Computed values

Zn3Ag9La (P-1, #2) | HSE06 hybrid DFT | D(E) averaged from about 0.4 eV below to about 0.4 eV above EF: 0.342 states/eV per atom
4H-NbSe2 (P-6m2), O substituting for Se (site 3 of 4), 1 in 24 | GFN1-xTB (tight binding) (remark: doubtful: it relaxed to a cell whose proportions differ from the given one's by over 8%) | D(E) averaged from about 0.4 eV below to about 0.4 eV above EF: 1.102 states/eV per atom
Pd2Ge (I4/mmm, #139), zinc at the germanium position, substituted fraction x = 1/8 | r2SCAN-L | D(E) averaged from about 0.4 eV below to about 0.4 eV above EF: 0.429 states/eV per atom
Hf4ScN4 (I4/m, #87) | HSEsol | D(E) averaged from about 0.4 eV below to about 0.4 eV above EF: 0.282 states/eV per atom
AlPt3 (Pm-3m, #221), bismuth at the aluminum position, substituted fraction x = 1/8 | WC | D(E) averaged from about 0.4 eV below to about 0.4 eV above EF: 0.557 states/eV per atom
rock-salt indium arsenide, tantalum at the indium position, substituted fraction x = 1/16 | DFT (PBEsol) | D(E) averaged from about 0.4 eV below to about 0.4 eV above EF: 0.449 states/eV per atom
GaRhZr (P-62m, #189), scandium at the zirconium position, Sc doping level: 16.7% | HSE06 hybrid DFT (remark: doubtful: the cell's symmetry or starting geometry may have kept it from a lower structure) | D(E) averaged from about 0.4 eV below to about 0.4 eV above EF: 0.487 states/eV per atom
Ta3NbV2C6 (P4mm), Ti substituting for V (site 1 of 2), 1 in 8 | r2SCAN meta-GGA | D(E) averaged from about 0.4 eV below to about 0.4 eV above EF: 0.392 states/eV per atom
MAX-phase InZr2N, cadmium at the indium position, substituted fraction x = 1/8 | HSEsol | D(E) averaged from about 0.4 eV below to about 0.4 eV above EF: 0.320 states/eV per atom
AuNb2Ta3 (P4/mmm, #123) | r2SCAN meta-GGA | D(E) averaged from about 0.4 eV below to about 0.4 eV above EF: 0.929 states/eV per atom
Zn2TiMg (P4/mmm, #123) | DFT (PBEsol) | D(E) averaged from about 0.4 eV below to about 0.4 eV above EF: 0.572 states/eV per atom
Ni3La2MgSb4 (P-4m2, #115) | HSE06 hybrid DFT | D(E) averaged from about 0.4 eV below to about 0.4 eV above EF: 0.269 states/eV per atom
Sn2TaHf2Se10 (C2/m, #12), neutral tin self-interstitial, supercell of 45 atoms | HISS (remark: doubtful: the cells may differ in a second way, such as a distortion that only some of them made, so their differences needn't come from the stated change) | D(E) averaged from about 0.4 eV below to about 0.4 eV above EF: 0.149 states/eV per atom
Mo3Se3I (R-3, #148) | GFN1-xTB (tight binding) | D(E) averaged from about 0.4 eV below to about 0.4 eV above EF: 1.071 states/eV per atom
NbSe5, tellurium at the selenium position (next to 1 Nb and 2 Se) in a sheet, substituted fraction x = 1/30 | HSE06 hybrid DFT | D(E) averaged from about 0.4 eV below to about 0.4 eV above EF: 0.147 states/eV per atom
Nb4IrRhAl6 (P-3m1) | DFT-LDA | D(E) averaged from about 0.4 eV below to about 0.4 eV above EF: 0.562 states/eV per atom
AlIn3N3P (P3m1, #156) | r2SCAN meta-GGA | D(E) averaged from about 0.4 eV below to about 0.4 eV above EF: 0.073 states/eV per atom
Co4Hf3Ge4 (C2/m, #12), tungsten at the hafnium position (6-fold site), substituted fraction x = 1/9 | r2SCAN+SOC | D(E) averaged from about 0.4 eV below to about 0.4 eV above EF: 0.610 states/eV per atom
Ga3Rh2Sr2 (C2/m, #12), copper at the rhodium position, substituted fraction x = 1/8 | DFT (PBEsol) | D(E) averaged from about 0.4 eV below to about 0.4 eV above EF: 0.459 states/eV per atom
TaHf2Se3Te3 (P3m1, #156), neutral selenium vacancy (site 2 of 3), supercell of 36 atoms | r2SCAN+D3(BJ)-ATM | D(E) averaged from about 0.4 eV below to about 0.4 eV above EF: 0.432 states/eV per atom
Ag8As (I4/mmm, #139), gold at the silver position (next to 10 Ag and 2 As), substituted fraction x = 1/24 | MGGAC | D(E) averaged from about 0.4 eV below to about 0.4 eV above EF: 0.289 states/eV per atom
KVH2Cl2 (P4/mmm) | DFT (PBEsol) | D(E) averaged from about 0.4 eV below to about 0.4 eV above EF: 0.526 states/eV per atom | spin polarization ratio near the Fermi energy: 99.95 % | highest spin magnetic moment among all atomic sites: 1.335 Bohr magnetons
La8P3NS3 (R-3m, #166) | HSE06 hybrid DFT | D(E) averaged from about 0.4 eV below to about 0.4 eV above EF: 0.527 states/eV per atom
TaHfSe4 (P-3m1, #164), neutral tantalum vacancy, supercell of 36 atoms | DFT-LDA | D(E) averaged from about 0.4 eV below to about 0.4 eV above EF: 0.375 states/eV per atom